Simulation summary

CB electrons in 1T-zirconium disulphide was studied in HSE06 with spin–orbit coupling, where its thermoelectric power at 900 K and a carrier density of 1e+18 cm⁻³ equals -760 μV/K, its thermoelectric power at 900 K and a carrier density of 1e+19 cm⁻³ equals -562 μV/K, its thermoelectric power at 900 K and a carrier density of 1e+20 cm⁻³ equals -365 μV/K and its thermoelectric power at 900 K and a carrier density of 1e+21 cm⁻³ equals -180 μV/K. CB electrons in monoclinic Na<sub>3</sub>TaF<sub>8</sub> (sodium octafluorotantalate) (space group C2/c) was studied in HSE06 with spin–orbit coupling (remark: The electrons are so heavy that they may hop rather than move in bands, which the calculation assumes), where its maximum PF/τ at 300 K equals 4.2 ×10¹⁰ W/(m K² s), its maximum PF/τ at 600 K equals 3.3 ×10¹⁰ W/(m K² s) and its maximum PF/τ at 900 K equals 2.5 ×10¹⁰ W/(m K² s). CB electrons in triclinic Ag<sub>3</sub>Cu<sub>3</sub>P<sub>2</sub>S<sub>8</sub> (space group P1) was studied in HSE06 with spin–orbit coupling, where its maximum PF/τ at 300 K equals 5.6 ×10¹⁰ W/(m K² s), its maximum PF/τ at 600 K equals 15 ×10¹⁰ W/(m K² s) and its maximum PF/τ at 900 K equals 22 ×10¹⁰ W/(m K² s). Within HSE06 with spin–orbit coupling, free holes in orthorhombic BaAsF (space group Cmcm) is found to have a thermoelectric power at 300 K and a carrier density of 1e+18 cm⁻³ of -1 μV/K, a thermoelectric power at 300 K and a carrier density of 1e+19 cm⁻³ of -1 μV/K, a thermoelectric power at 300 K and a carrier density of 1e+20 cm⁻³ of 4 μV/K and a thermoelectric power at 300 K and a carrier density of 1e+21 cm⁻³ of 6 μV/K. CB electrons in monoclinic Ca<sub>5</sub>GeSe<sub>6</sub> (space group C2/m) was studied in r²SCAN with spin–orbit coupling, where its maximum PF/τ at 300 K equals 11 ×10¹⁰ W/(m K² s), its maximum PF/τ at 600 K equals 31 ×10¹⁰ W/(m K² s) and its maximum PF/τ at 900 K equals 51 ×10¹⁰ W/(m K² s). Within DFT-r2SCAN, PdTiO4 (space group Cmmm) is found to have a first moment of the normalized palladium partial phonon density of states of 273 cm⁻¹, a first moment of the normalized titanium partial phonon density of states of 258 cm⁻¹ and a first moment of the normalized oxygen partial phonon density of states of 463 cm⁻¹. Within HSE06 with spin–orbit coupling, CB electrons in monoclinic Bi<sub>3</sub>AsS<sub>3</sub> (space group P2<sub>1</sub>/m) is found to have a thermoelectric power at 300 K and a carrier density of 1e+18 cm⁻³ of -54 μV/K, a thermoelectric power at 300 K and a carrier density of 1e+19 cm⁻³ of -97 μV/K and a thermoelectric power at 300 K and a carrier density of 1e+20 cm⁻³ of -47 μV/K. CB electrons in monoclinic MgSnAsP (space group Cc) was studied in r²SCAN with spin–orbit coupling, where its maximum PF/τ at 300 K with a Seebeck coefficient of at least 100 μV/K in magnitude equals 1.4 ×10¹⁰ W/(m K² s). Within r²SCAN+U, Cs2CoSiO4 (space group Cmc21) (remark: without LO-TO splitting) is found to have a maximum zone-center phonon frequency (no LO-TO splitting) of 967 cm⁻¹. tetragonal KTlCl<sub>4</sub> (space group I4<sub>1</sub>/a) was studied in r²SCAN+rVV10, where its max. phonon frequency equals 300 cm⁻¹, its maximum longitudinal phonon frequency at the Gamma point equals 300 cm⁻¹, its ⟨ω<sub>ph</sub>⟩ equals 131 cm⁻¹, its Θ<sub>D</sub> from the first moment of the phonon DOS equals 251 K, its largest phonon band gap equals 88 cm⁻¹ and its zero-point energy equals 24.3 meV/atom. Free holes in m-lanthanum orthoniobate was studied in HSE06 with spin–orbit coupling, where its thermoelectric power at 600 K and a carrier density of 1e+18 cm⁻³ equals 769 μV/K, its thermoelectric power at 600 K and a carrier density of 1e+19 cm⁻³ equals 570 μV/K, its thermoelectric power at 600 K and a carrier density of 1e+20 cm⁻³ equals 373 μV/K and its thermoelectric power at 600 K and a carrier density of 1e+21 cm⁻³ equals 184 μV/K. cubic Ca<sub>2</sub>NF (calcium nitride fluoride) (space group Fd-3m) was studied in DFT-r2SCAN, where its 1D u<sub>rms</sub>(Ca) at 0 K equals 0.047 Å, its 1D u<sub>rms</sub>(N) at 0 K equals 0.058 Å and its 1D u<sub>rms</sub>(F) at 0 K equals 0.073 Å.